B on a Si site at the Si-terminated NiSi2(111)/N-terminated TiN(111) coincidence interface, substituting for Si 2.0 Å from the interface plane, one solute atom per 0.88 nm², matched at 7:12 surface cells, rotated by 10.9°, TiN strained by -2.8% and -2.8%; r2SCAN (remark: not checked against measurements; an idealized interface, with no sites tried inside the TiN); solute segregation energy, referenced to a substitutional site in bulk NiSi2 (negative values favour segregation) -0.80 eV
W substituting for Ni at the Σ5 (310)[001] symmetric tilt grain boundary in fluorite NiSi2, one solute atom per 0.92 nm²; r2SCAN (remark: not checked against measurements; the solute relaxes over 1 Å off that site); solute binding energy at the most stable site relative to a substitutional site in bulk NiSi2, negative if bound -0.82 eV
arsenic substituted for silicon at the coincidence interface joining the silicon-terminated (111) faces of NiSi2 and 3C-SiC, one solute per 1.13 nm² of interface, lattice-matched at 9:13 surface cells with a 13.9° twist, mismatch strain of 2.9% and 2.9% taken up by SiC; r2SCAN (remark: not checked against measurements; an idealized interface, with no sites tried inside the SiC); solute binding energy at the most stable site relative to a substitutional site in bulk NiSi2, negative if bound -0.67 eV